{"compound": "OH-terminated amorphous InGaZnO4 (6.9 OH nm⁻²)", "system": "band of the symmetric Si-O stretch of O bonded to C and Si (mixed with the O-C stretch of CH2 bonded to C and O; Ga-O stretch of O bonded to Ga and Si; one mode per cell) at the reacting site after the step O-H* + Si(OEt)4 → O-Si(OEt)3* + EtOH, 1.2 nm² cell", "method": "rev-vdW-DF2", "remark": "not checked against measurements; one small patch, and a learned potential made the glass; the product may have lower forms", "infrared intensity per cell for polarization perpendicular to the surface [km/mol]": 0.6}
{"compound": "zinc-blende GaAs", "system": "complex of a substitutional C impurity at the As site and interstitial Li, charge 0, C3v symmetry, local vibrational mode: the highest of 4, mainly a stretch of Ga-C", "method": "HSE06 at r²SCAN's lattice", "harmonic vibrational frequency (64-site supercell, single k-point) [1/cm]": 537}